Formula, Symmetry, Case, Method, Remark, Mean outward shift of the defect site's first shell of neighbours [Å], Largest shift of a host atom [Å]
Fe2OTe3Zn2, "P222_1, No. 17", "neutral oxygen vacancy (V_O), 32-atom simulation cell", DFT (PBEsol), -, 0.084, 0.602
La3ScSn12, "P4/mmm, No. 123", "neutral tin vacancy (V_Sn) (site 3 of 5), 32-atom simulation cell", r2SCAN meta-GGA, -, -0.040, 0.188
Nb3Te2, "I4/mmm, No. 139", "neutral niobium vacancy (V_Nb) (9-fold site), 25-atom simulation cell", r2SCAN+D3(BJ), -, -0.033, 0.065
ordered CuS0.5Te0.5, "I-42d, No. 122", "neutral sulfur on the tellurium site (S_Te), 32-atom simulation cell", r2SCAN meta-GGA, -, -0.275, 0.277
Al2AsIn4P5, "Cm, No. 8", "neutral arsenic on the phosphorus site (As_P) (site 4 of 5), 48-atom simulation cell", HSE06 hybrid DFT, -, 0.061, 0.070
Li2SiTeO6, R3, "neutral Si vacancy, 70-atom cell", r2SCAN meta-GGA, -, 0.298, 0.405
AuCaCuLa, "F-43m, No. 216", "neutral lanthanum on the gold site (La_Au), 32-atom simulation cell", r2SCAN meta-GGA, -, 0.179, 0.241
Ir6RuV, "P4/mmm, No. 123", "neutral iridium on the ruthenium site (Ir_Ru), 32-atom simulation cell", r2SCAN meta-GGA, -, 0.011, 0.012
L12 CrNi3, Pm-3m, "neutral Ni-on-Cr antisite, 32-atom cell", DFT (PBEsol), -, 0.006, 0.006
Ga3GeSc4, "Pmm2, No. 25", "neutral scandium vacancy (V_Sc) (next to 6 Ga and 1 Ge), 32-atom simulation cell", r2SCAN meta-GGA, -, -0.030, 0.114
AuCaGa2Zn, "Imm2, No. 44", "neutral calcium on the gallium site (Ca_Ga) (4-fold site), 25-atom simulation cell", r2SCAN meta-GGA, -, 0.180, 0.298
Al2N4SnZn, "Pm, No. 6", "neutral aluminum vacancy (V_Al) (site 2 of 2), 32-atom simulation cell", r2SCAN meta-GGA, -, 0.305, 0.386
IrRh2Zn, I-4m2, "neutral Ir-on-Rh antisite (site 1 of 2), 32-atom cell", r2SCAN meta-GGA, -, 0.001, 0.015
Zr6RuBi2, P31m, "neutral Bi vacancy, 27-atom cell", r2SCAN meta-GGA, -, -0.006, 0.146
Bi2K3Na2Rb, "P3m1, No. 156", "neutral potassium vacancy (V_K) (next to 4 Bi, 1 K, 3 Na and 3 Rb), 32-atom simulation cell", r2SCAN meta-GGA, -, -0.132, 0.487
LaSb2Ti, "P4/nmm, No. 129", "neutral titanium on the lanthanum site (Ti_La), 32-atom simulation cell", r2SCAN meta-GGA, -, -0.122, 0.133
La3Pd4, "P2_1/m, No. 11", "neutral palladium vacancy (V_Pd) (next to 6 La and 3 Pd), 28-atom simulation cell", r2SCAN meta-GGA, -, -0.005, 0.544
Hf5N6Ti, "P2/m, No. 10", "neutral titanium on the hafnium site (Ti_Hf) (site 3 of 3), 24-atom simulation cell", r2SCAN meta-GGA, -, -0.018, 0.031
Ge3Si5Sn4, "Pm, No. 6", "neutral germanium vacancy (V_Ge) (site 2 of 3), 24-atom simulation cell", r2SCAN meta-GGA, -, -0.523, 2.210
CoFeHfSi2, "I-4m2, No. 119", "neutral iron vacancy (V_Fe), 25-atom simulation cell", r2SCAN meta-GGA, -, -0.217, 0.218
Ca2Si2SrZn2, "R-3m, No. 166", "neutral zinc vacancy (V_Zn), 28-atom simulation cell", r2SCAN meta-GGA, -, 0.009, 0.166
Al3Ca3Ge2Zn, "P-62m, No. 189", "neutral calcium vacancy (V_Ca), 27-atom simulation cell", r2SCAN meta-GGA, -, -0.056, 0.154
ordered Ge0.1875Si0.8125, "P1, No. 1", "neutral silicon vacancy (V_Si) (site 2 of 7), 32-atom simulation cell", r2SCAN meta-GGA, -, -0.279, 0.400
Al3As4In5Sb4, "R3m, No. 160", "neutral arsenic vacancy (V_As) (site 1 of 4), 48-atom simulation cell", r2SCAN meta-GGA, -, -0.039, 0.939
MnTe4Ti, "P-3m1, No. 164", "neutral titanium on the tellurium site (Ti_Te) (next to 3 Mn), 24-atom simulation cell", r2SCAN+rVV10, doubtful, 0.282, 0.383
W4Mo2C3, Cm, "neutral Mo-on-W antisite (site 3 of 3), 27-atom cell", r2SCAN meta-GGA, -, 0.005, 0.024
CsLiO4Se, "F-43m, No. 216", "neutral selenium vacancy (V_Se), 56-atom simulation cell", r2SCAN meta-GGA, doubtful: the cell's symmetry or starting geometry may have kept it from a lower structure, -0.352, 0.352
BaCuN, "P4_2/mmc, No. 131", "neutral barium vacancy (V_Ba), 24-atom simulation cell", r2SCAN meta-GGA, -, 0.115, 0.129
Al2Cu4MnZn, "P4/mmm, No. 123", "neutral aluminum on the manganese site (Al_Mn), 32-atom simulation cell", DFT (PBEsol), -, 0.011, 0.069
CaCu2O4Sb2Se2, "I4/mmm, No. 139", "neutral copper vacancy (V_Cu), 44-atom simulation cell", r2SCAN+D3(BJ), -, -0.051, 0.104
BaGe2IrPt, "I-4m2, No. 119", "neutral platinum on the iridium site (Pt_Ir), 25-atom simulation cell", DFT (PBEsol), -, 0.057, 0.059
aluminum niobate, "P2/c, No. 13", "neutral niobium on the aluminum site (Nb_Al), 48-atom simulation cell", r2SCAN meta-GGA, -, 0.113, 0.151